fluorinated wurtzite ZnO(10-10), with 11.9 F per nm², F atom (bonded to 2 Zn of the surface) of reacted ClF3 (split into ClF2 (on O and Zn) and F (on Zn)), coverage 0.75 per nm² | r2SCAN+rVV10 (remark: the surface is metastable, as it has a lower form; other products may be lower) | shortest F–Zn bond length to the surface 1.99 Å | max. F-Zn bond length (adsorbate-substrate) 2.11 Å | height along the surface normal, measured from the adsorbate-free slab's topmost heavy atom -0.8 Å